Calculated properties

| Compound | Space group | Case | Method | Remark | Surface energy [J/m²] | lab value |
|---|---|---|---|---|---|---|
| (100) TiIrCoGe surface | #119 | 3.8 Å slab | vdW-DF-cx | doubtful: it includes the strain energy of another functional's geometry | 2.45 | - |
| (112̄0) LaYSeS surface | #160 | 16.1 Å slab | mBEEF | doubtful: it includes the strain energy of another functional's geometry | 0.93 | - |
| (100) SrRhSn surface | #129 | 13.4 Å slab | MS-PBEl | doubtful: it includes the strain energy of another functional's geometry | 0.67 | - |
| (101) Sc₃Cu₂Al surface | #123 | 6.1 Å slab | hybrid DFT (HSE06) | doubtful: it includes the strain energy of another functional's geometry | 1.57 | - |
| Hf3Ti2C2N3 | Imm2 | (010) surface, 4.5 Å film | hybrid DFT (HSE06) | doubtful: it includes the strain energy of another functional's geometry | 1.73 | - |
| (101̄0) Fe₃Al₂Ge surface | #194 | 8.4 Å slab | HSEsol | doubtful: it includes the strain energy of another functional's geometry | 1.71 | - |
| Sc2CoGa | Fm-3m | (110) surface, 6.8 Å film | SOGGA | not the ground state; doubtful: it includes the strain energy of another functional's geometry | 1.58 | - |
| LaPd2Sb2 | P4/nmm | (100) surface, 4.6 Å film | DFT (PBEsol) | - | 0.80 | - |
| (110) Heusler ZrNi₂Ga surface | #225 | 10.7 Å slab | PET-MAD-S 1.6 (machine-learned potential) | - | 1.71 | - |
| Sc3Rh2In3 | P-62m | (10-10) surface, 6.4 Å film | DFT-LDA | doubtful: it includes the strain energy of another functional's geometry | 1.86 | - |
| (101̄1) 4H-silver surface | - | 11.4 Å slab | r2SCAN+D3(BJ) | - | 1.38 | Ag (Fm-3m): mean surface energy = 1.14 J/m² (crystal-vapour) |
| NiWO4 | P2/c | (110) surface, 7.1 Å film | LDA+U | not the ground state; doubtful: it includes the strain energy of another functional's geometry | 1.31 | - |